Crystal; Space group; Theory; Result
ZnCuLa2Si2; P-6m2, no. 187; r²SCAN; "⟨V_Bader⟩(La) 22.9 Å^3; ⟨V_Bader⟩(Cu) 18.1 Å^3; ⟨V_Bader⟩(Zn) 19.0 Å^3; ⟨V_Bader⟩(Si) 24.8 Å^3"
CsSbS2; P21/c; r2SCAN+rVV10; "⟨V_Bader⟩(Cs) 37.4 Å^3; ⟨V_Bader⟩(Sb) 25.4 Å^3; ⟨V_Bader⟩(S) 32.8 Å^3"